Simulation summary

crystal	space group	system	functional	remark	ΔE_sub [eV]
WMoS2Se2	P3m1	Te substituting for S (next to 3 W), 1 in 8	PET-MAD-S 1.6+D3(BJ) (machine-learned potential)	-	1.45
trigonal indium aluminum nitride In5AlN6	P3m1	Pb replacing In (Pb_In) (site 1 of 5), 1 out of 15	rSCAN	doubtful: it includes the strain energy of another functional's geometry	2.12
triclinic gallium aluminum arsenide Ga4Al3As7	P1	Se replacing As (Se_As) (site 6 of 7), 1 out of 14	LDA	doubtful	0.31
trigonal magnesium cadmium zinc oxide MgCd2Zn3O6	P3m1	In replacing Cd (In_Cd) (site 2 of 2), 1 out of 6	PET-OMat-S (machine-learned potential)	-	-0.64
orthorhombic magnesium zinc mercury selenide MgZn2HgSe4	Pmm2	Cl replacing Se (Cl_Se) (next to 2 Hg and 2 Zn), 1 out of 16	LDA	doubtful: it includes the strain energy of another functional's geometry	0.33
HfNbAlC	P-3m1	N substituting for C (next to 6 Hf), 1 in 8	PBE	doubtful: it includes the strain energy of another functional's geometry	-1.77
GeSi5N8	I-4	Ga substituting for Si (site 1 of 2), 1 in 10	PBEsol	-	3.10
trigonal CN4Nb4W	P3m1	P replacing N (P_N) (site 2 of 4), 1 out of 16	PBEsol	-	2.99
tetragonal cesium silver antimony chloride	I4/mmm	Te replacing Cl (Te_Cl), 1 out of 18	r2SCAN	doubtful: it includes the strain energy of another functional's geometry	2.84
rutile CrO2	P42/mnm	Sc substituting for Cr, 1 in 8	r2SCAN	-	-2.13
Ti4Cu2O	F-43m	Li substituting for Cu (6-fold site), 1 in 8	PBEsol	-	0.84
trigonal C2Ge2Si3Sn	P3m1	In replacing Sn (In_Sn), 1 out of 4	PET-MAD-S 1.6 (machine-learned potential)	-	-0.16
1T-platinum ditelluride	-	I replacing Te (I_Te), 1 out of 18	rSCAN	doubtful: it includes the strain energy of another functional's geometry	0.50
monoclinic Al2As2Ga3P3	Cm	Zn replacing Ga (Zn_Ga) (next to 4 As), 1 out of 9	PBE+D3(BJ)	doubtful: it includes the strain energy of another functional's geometry	0.82
rhombohedral gallium aluminum oxide GaAlO3	R3c	Sn replacing Al (Sn_Al), 1 out of 8	PET-MAD-S 1.6 (machine-learned potential)	-	5.14
Zn2Sn3O8	P63mc	Bi substituting for Zn (6-fold site), 1 in 4	PBEsol	doubtful	1.39
tetragonal niobium nickel silicide Nb4NiSi	P4/mcc	Cu replacing Ni (Cu_Ni), 1 out of 4	MACE-MPA-0 (machine-learned potential)	-	0.87
TiTaSi4	F222	Mo substituting for Ti, 1 in 6	PBEsol	-	0.76
rhombohedral rubidium potassium hydride RbKH2	R-3m	Na replacing K (Na_K), 1 out of 7	PET-OMat-S (machine-learned potential)	-	0.31
rhombohedral scandium zinc indium oxide ScZnInO4	R3m	Al replacing Zn (Al_Zn), 1 out of 4	PBEsol	-	-2.61
trigonal bismuth monotelluride	P-3m1	Sn replacing Bi (Sn_Bi) (site 1 of 3), 1 out of 18	PBE+D3(BJ)	-	-0.02
hexagonal titanium chromium phosphide TiCrP	P-62m	Nb replacing Cr (Nb_Cr), 1 out of 9	PET-OMat-S (machine-learned potential)	-	0.74
ScAlO3	R32	Zn substituting for Al, 1 in 8	PBE	doubtful: it includes the strain energy of another functional's geometry	5.61
MoReS3Te	P3m1	Se substituting for Te, 1 in 4	PBE+D3(BJ)	-	-0.70